According to DFT (r2SCAN), bulk Si (Fd-3m) containing Sb_Si defects at a site fraction of 1.56% (7.7×10²⁰ cm⁻³) (periodic charge-neutral doping, pristine r2SCAN lattice constants, SOC not included) (remark: not checked against measurements) has a Fermi level relative to the conduction band minimum of the undoped host at the same electron concentration with a jellium background of 0.237 eV.